A complex of Si-site Mg and Si-site Hf (MgSi–HfSi) in β-silicon nitride (P6_3/m, #176) (in its lowest form at each charge) was studied in HSE (remark: not checked against measurements), where its relaxation volume (charge -2, Fermi level at the valence band top) equals 20.9 Å³, its relaxation volume (charge -2, Fermi level at the conduction band bottom) equals 16.5 Å³, its slope of the formation energy with tensile biaxial strain in the (001) plane (charge -2, Fermi level at the valence band top) equals -377 meV/%, its slope of the formation energy with tensile strain under uniaxial stress along [100] (charge -2, Fermi level at the valence band top, minimum over orientations) equals -215 meV/% and its slope of the formation energy with tensile strain under uniaxial stress along [100] (charge -2, Fermi level at the valence band top, maximum over orientations) equals -27 meV/%.
Within HSE, a complex of a Ga monovacancy and Ga-site Si (VGa–SiGa) in cubic gallium arsenide (in its lowest form at each charge) is found to have a relaxation volume (charge -1, Fermi level at the valence band top) of -18.0 Å³, a relaxation volume (charge -1, Fermi level at the conduction band bottom) of -36.7 Å³, a slope of the formation energy with tensile biaxial strain in the (001) plane (charge -1, Fermi level at the valence band top, minimum over orientations) of 83 meV/%, a slope of the formation energy with tensile biaxial strain in the (001) plane (charge -1, Fermi level at the valence band top, maximum over orientations) of 104 meV/%, a slope of the formation energy with tensile strain under uniaxial stress along [110] (charge -1, Fermi level at the valence band top, minimum over orientations) of 16 meV/% and a slope of the formation energy with tensile strain under uniaxial stress along [110] (charge -1, Fermi level at the valence band top, maximum over orientations) of 71 meV/%.
Within HSE, Ti on Si's site next to interstitial F in 4H-SiC (P63mc) (in its lowest form at each charge) (remark: not checked against measurements) is found to have a relaxation volume (charge +1, Fermi level at the valence band top) of 14.9 Å³, a relaxation volume (charge +1, Fermi level at the conduction band bottom) of 15.3 Å³, a slope of the formation energy with tensile biaxial strain in the (001) plane (charge +1, Fermi level at the valence band top) of -324 meV/% and a slope of the formation energy with tensile strain under uniaxial stress along [100] (charge +1, Fermi level at the valence band top) of -128 meV/%.
A complex of In-site Zn and In-site Mo (ZnIn–MoIn) in bixbyite indium(III) oxide (in its lowest form at each charge) was studied in DD-r2SCAN (remark: not checked against measurements), where its relaxation volume (charge +2, Fermi level at the valence band top) equals -4.4 Å³, its relaxation volume (charge +2, Fermi level at the conduction band bottom) equals 7.0 Å³, its slope of the formation energy with tensile biaxial strain in the (001) plane (charge +2, Fermi level at the valence band top, minimum over orientations) equals 18 meV/%, its slope of the formation energy with tensile biaxial strain in the (001) plane (charge +2, Fermi level at the valence band top, maximum over orientations) equals 76 meV/%, its slope of the formation energy with tensile strain under uniaxial stress along [110] (charge +2, Fermi level at the valence band top, minimum over orientations) equals -13 meV/% and its slope of the formation energy with tensile strain under uniaxial stress along [110] (charge +2, Fermi level at the valence band top, maximum over orientations) equals 34 meV/%.
A complex of a B monovacancy and B-site Hf (VB–HfB) in cubic boron nitride (in the lowest form on its migration path) was studied in HSE (remark: not checked against measurements), where its relaxation volume (charge -2, Fermi level at the valence band top) equals 16.4 Å³ and its relaxation volume (charge -2, Fermi level at the conduction band bottom) equals 15.3 Å³.
A complex of Ga-site Sn and Ga-site Li (SnGa–LiGa) in wurtzite gallium nitride (P6_3mc, #186) (in its lowest form at each charge) was studied in HSE (remark: not checked against measurements), where its relaxation volume (charge -1, Fermi level at the valence band top) equals 6.7 Å³, its relaxation volume (charge -1, Fermi level at the conduction band bottom) equals 0.6 Å³, its slope of the formation energy with tensile biaxial strain in the (001) plane (charge -1, Fermi level at the valence band top) equals -136 meV/%, its slope of the formation energy with tensile strain under uniaxial stress along [100] (charge -1, Fermi level at the valence band top, minimum over orientations) equals -47 meV/% and its slope of the formation energy with tensile strain under uniaxial stress along [100] (charge -1, Fermi level at the valence band top, maximum over orientations) equals -45 meV/%.
Within HSE, a complex of P-site S and In-site Be (SP–BeIn) in zinc-blende indium phosphide (F-43m, #216) (in its lowest form at each charge) is found to have a relaxation volume (charge 0) of -23.9 Å³, a slope of the formation energy with tensile biaxial strain in the (001) plane (charge 0) of 96 meV/%, a slope of the formation energy with tensile strain under uniaxial stress along [110] (charge 0, minimum over orientations) of 44 meV/% and a slope of the formation energy with tensile strain under uniaxial stress along [110] (charge 0, maximum over orientations) of 51 meV/%.
Within DD-r2SCAN, a complex of an O monovacancy and Hf-site In (VO–InHf) in m-hafnia (in its lowest form at each charge) (remark: not checked against measurements) is found to have a relaxation volume (charge +1, Fermi level at the valence band top) of 1.2 Å³, a relaxation volume (charge +1, Fermi level at the conduction band bottom) of 2.5 Å³, a slope of the formation energy with tensile biaxial strain in the (001) plane (charge +1, Fermi level at the valence band top) of 3 meV/% and a slope of the formation energy with tensile strain under uniaxial stress along [100] (charge +1, Fermi level at the valence band top) of 11 meV/%.
Within DD-r2SCAN, a complex of a lattice vacancy and Mg on a lattice site (VC–MgC) in cubic diamond (carbon) (in its lowest form at each charge) (remark: the spin is unsure) is found to have a relaxation volume (charge -1, Fermi level at the valence band top) of 6.2 Å³, a relaxation volume (charge -1, Fermi level at the conduction band bottom) of 5.3 Å³, a slope of the formation energy with tensile biaxial strain in the (001) plane (charge -1, Fermi level at the valence band top, minimum over orientations) of -404 meV/%, a slope of the formation energy with tensile biaxial strain in the (001) plane (charge -1, Fermi level at the valence band top, maximum over orientations) of -281 meV/%, a slope of the formation energy with tensile strain under uniaxial stress along [110] (charge -1, Fermi level at the valence band top, minimum over orientations) of -290 meV/% and a slope of the formation energy with tensile strain under uniaxial stress along [110] (charge -1, Fermi level at the valence band top, maximum over orientations) of -97 meV/%.
A complex of Al-site Ge and Al-site Ge (GeAl–GeAl) in alpha-aluminum oxide (R-3c, #167) (in its lowest form at each charge) was studied in DD-r2SCAN (remark: not checked against measurements), where its relaxation volume (charge 0) equals 12.4 Å³, its slope of the formation energy with tensile biaxial strain in the (001) plane (charge 0) equals -409 meV/% and its slope of the formation energy with tensile strain under uniaxial stress along [100] (charge 0) equals -144 meV/%.
A complex of a Ga monovacancy and Ga-site Ti (VGa–TiGa) in β-gallium(III) oxide (in its lowest form at each charge) was studied in r²SCAN (remark: not checked against measurements), where its relaxation volume (charge 0) equals -3.4 Å³.
A complex of N on a lattice site and Au on a lattice site (NSi–AuSi) in diamond cubic silicon (in its lowest form at each charge) was studied in r²SCAN, where its relaxation volume (charge -1, Fermi level at the valence band top) equals -17.9 Å³, its relaxation volume (charge -1, Fermi level at the conduction band bottom) equals -15.0 Å³, its slope of the formation energy with tensile biaxial strain in the (001) plane (charge -1, Fermi level at the valence band top, minimum over orientations) equals 87 meV/%, its slope of the formation energy with tensile biaxial strain in the (001) plane (charge -1, Fermi level at the valence band top, maximum over orientations) equals 162 meV/%, its slope of the formation energy with tensile strain under uniaxial stress along [110] (charge -1, Fermi level at the valence band top, minimum over orientations) equals 29 meV/% and its slope of the formation energy with tensile strain under uniaxial stress along [110] (charge -1, Fermi level at the valence band top, maximum over orientations) equals 123 meV/%.
A complex of the H interstitial and O-site N (H_i–N_O) in alpha-quartz germania (in its lowest form at each charge) was studied in DD-r2SCAN (remark: not checked against measurements), where its relaxation volume (charge +1, Fermi level at the valence band top) equals 2.0 Å³ and its relaxation volume (charge +1, Fermi level at the conduction band bottom) equals 9.5 Å³.
Ca on Al's site next to Zn on Al's site in wurtzite AlN (P63mc) (in its lowest form at each charge) was studied in r²SCAN (remark: not checked against measurements), where its relaxation volume (charge 0) equals 15.1 Å³, its slope of the formation energy with tensile biaxial strain in the (001) plane (charge 0) equals -367 meV/%, its slope of the formation energy with tensile strain under uniaxial stress along [100] (charge 0, minimum over orientations) equals -135 meV/% and its slope of the formation energy with tensile strain under uniaxial stress along [100] (charge 0, maximum over orientations) equals -129 meV/%.
Within HSEsol, a complex of antisite Si on the Hf sublattice and antisite Si on the Hf sublattice (SiHf–SiHf) in hafnium silicate (I4_1/amd, #141) (in its lowest form at each charge) (remark: not checked against measurements) is found to have a relaxation volume (charge +1, Fermi level at the valence band top) of 9.3 Å³ and a relaxation volume (charge +1, Fermi level at the conduction band bottom) of 12.9 Å³.
A complex of Mg-site Ti and Mg-site Sc (TiMg–ScMg) in magnesium oxide (Fm-3m, #225) (in its lowest form at each charge) was studied in r²SCAN (remark: not checked against measurements), where its relaxation volume (charge 0) equals 8.5 Å³.
Within DD-r2SCAN, F on O's site next to Ge on Zr's site in monoclinic ZrO2 (P21/c) (in its lowest form at each charge) (remark: not checked against measurements) is found to have a relaxation volume (charge +1, Fermi level at the valence band top) of -1.3 Å³, a relaxation volume (charge +1, Fermi level at the conduction band bottom) of -1.0 Å³, a slope of the formation energy with tensile biaxial strain in the (001) plane (charge +1, Fermi level at the valence band top) of 163 meV/% and a slope of the formation energy with tensile strain under uniaxial stress along [100] (charge +1, Fermi level at the valence band top) of 47 meV/%.
Within DD-r2SCAN, Hf on Si's site next to S on O's site in α-quartz SiO2 (P3221) (in its lowest form at each charge) (remark: not checked against measurements) is found to have a relaxation volume (charge 0) of 43.1 Å³, a slope of the formation energy with tensile biaxial strain in the (001) plane (charge 0) of -184 meV/%, a slope of the formation energy with tensile strain under uniaxial stress along [100] (charge 0, minimum over orientations) of -125 meV/% and a slope of the formation energy with tensile strain under uniaxial stress along [100] (charge 0, maximum over orientations) of 7 meV/%.
Within HSE, a complex of an O monovacancy and Y-site Ca (VO–CaY) in cubic yttria (Ia-3, #206) (in its lowest form at each charge) (remark: not checked against measurements) is found to have a relaxation volume (charge +1, Fermi level at the valence band top) of 3.7 Å³, a relaxation volume (charge +1, Fermi level at the conduction band bottom) of 8.4 Å³, a slope of the formation energy with tensile biaxial strain in the (001) plane (charge +1, Fermi level at the valence band top, minimum over orientations) of -52 meV/%, a slope of the formation energy with tensile biaxial strain in the (001) plane (charge +1, Fermi level at the valence band top, maximum over orientations) of -19 meV/%, a slope of the formation energy with tensile strain under uniaxial stress along [110] (charge +1, Fermi level at the valence band top, minimum over orientations) of -30 meV/% and a slope of the formation energy with tensile strain under uniaxial stress along [110] (charge +1, Fermi level at the valence band top, maximum over orientations) of 2 meV/%.
A complex of Hf-site W and Hf-site Sc (WHf–ScHf) in HZO (Pc, #7) (an ordered alloy, in its lowest form at each charge) was studied in DD-r2SCAN (remark: not checked against measurements), where its relaxation volume (charge +1, Fermi level at the valence band top) equals -4.1 Å³, its relaxation volume (charge +1, Fermi level at the conduction band bottom) equals -2.0 Å³, its slope of the formation energy with tensile biaxial strain in the (001) plane (charge +1, Fermi level at the valence band top) equals 71 meV/% and its slope of the formation energy with tensile strain under uniaxial stress along [100] (charge +1, Fermi level at the valence band top) equals -13 meV/%.